First-principles data

PET-OMAD-S (machine-learned potential) gives NbV2 (P6_3/mmc) a formation energy from the elements of -0.01 eV atom⁻¹.